{"formula": "FeBO3 (iron borate)", "sg": "R-3c, no. 167", "case": "lattice parameters set to ScBO3 values", "xc": "CHGNet 0.3.0 (machine-learned potential)", "remark": "without LO-TO splitting", "highest zone-center phonon frequency [cm-1]": 1011}
{"formula": "In4Ag", "sg": "P-6m2, no. 187", "xc": "SevenNet-l3i5 (machine-learned potential)", "remark": "without LO-TO splitting", "highest zone-center phonon frequency [cm-1]": 129}
{"formula": "ordered Ge0.75Sn0.25", "sg": "P3m1, no. 156", "xc": "GFN1-xTB (tight binding)", "remark": "without LO-TO splitting", "highest zone-center phonon frequency [cm-1]": 241}
{"formula": "Ga3LuO6", "sg": "Cm, no. 8", "xc": "MACE-MPA-0 (machine-learned potential)", "remark": "without LO-TO splitting", "highest zone-center phonon frequency [cm-1]": 745}
{"formula": "ordered Ge0.5Si0.5O2", "sg": "Cmmm, no. 65", "case": "+2.25% shear deformation between [001] and [100]", "xc": "PBE+D3(BJ)", "remark": "without LO-TO splitting", "highest zone-center phonon frequency [cm-1]": 859}
{"formula": "B3Al2Sb5", "sg": "C2, no. 5", "xc": "PBE", "remark": "without LO-TO splitting", "highest zone-center phonon frequency [cm-1]": 535}
{"formula": "ordered Sc0.8In0.2N", "sg": "I4/mmm, no. 139", "xc": "PBE", "remark": "without LO-TO splitting", "highest zone-center phonon frequency [cm-1]": 616}
{"formula": "ordered Ge0.125Si0.875", "sg": "Cmm2, no. 35", "xc": "PBE", "remark": "without LO-TO splitting", "highest zone-center phonon frequency [cm-1]": 513}
{"formula": "NaLiB2Br8", "sg": "Amm2", "xc": "PET-MAD-S 1.6 (machine-learned potential)", "remark": "without LO-TO splitting", "highest zone-center phonon frequency [cm-1]": 602}
{"formula": "BiTaK2O6", "sg": "Fm-3m, no. 225", "xc": "r2SCAN", "remark": "without LO-TO splitting", "highest zone-center phonon frequency [cm-1]": 839}
{"formula": "tetragonal bismuth oxybromide", "sg": "P4/nmm, no. 129", "case": "uniaxial [100] strain of +1.5%", "xc": "rev-vdW-DF2", "remark": "without LO-TO splitting", "highest zone-center phonon frequency [cm-1]": 445}
{"formula": "GeSSe", "case": "two-dimensional (2D) nanosheet", "xc": "MACE-MPA-0 (machine-learned potential)", "remark": "without LO-TO splitting", "highest zone-center phonon frequency [cm-1]": 304}
{"formula": "Ga2IrLi", "sg": "Fm-3m, no. 225", "xc": "PBE", "remark": "without LO-TO splitting", "highest zone-center phonon frequency [cm-1]": 369}
{"formula": "AlInS3", "sg": "Cm, no. 8", "case": "uniaxial [010] strain of -2%", "xc": "PBE+D3(BJ)", "remark": "without LO-TO splitting", "highest zone-center phonon frequency [cm-1]": 412}
{"formula": "MgCaOS", "sg": "R3m, no. 160", "xc": "MACE-MPA-0 (machine-learned potential)", "remark": "without LO-TO splitting", "highest zone-center phonon frequency [cm-1]": 363}
{"formula": "PtS (platinum(II) sulfide)", "sg": "P42/mmc, no. 131", "xc": "LDA", "remark": "without LO-TO splitting", "highest zone-center phonon frequency [cm-1]": 486}